Calculated properties

Within MEAM (force field), tetragonal Co$_2$Fe$_5$Mn in I4/mmm, tetragonal is found to have a shear modulus (Hill average) of 76.68 GPa, a Young's modulus (Hill average) of 203.2 GPa, an elastic constant C11 of 233.1 GPa, an elastic constant C12 of 179.1 GPa, an elastic constant C13 of 169.1 GPa and an elastic constant C33 of 243.0 GPa.